Calculated properties

Crystal, Symmetry, Method, Result
ZnIn2NF5, Pmn21, r2SCAN+rVV10, DOS effective mass of electrons mde 0.31 m_e; hole density-of-states effective mass 6.48 m_e; smallest splitting between the lowest and next conduction bands near the conduction band minimum 1.99 eV; electron effective mass in the lightest direction 0.31 m_e; electron effective mass in the heaviest direction 0.32 m_e; absolute CBM offset between spin channels 0.00 eV
Ga2BiSb, I-42d, "Meep, on r2SCAN+rVV10", wire grid polarizer contrast ratio at 193 nm 10.1 dB; TM transmittance of the wire-grid polarizer at 193 nm 28 %
PbGeTe2, Pm, r2SCAN+rVV10, E_f -0.22 eV/atom
MgZn2Se2S, P3m1, TASK, computed VBM–CBM gap 3.30 eV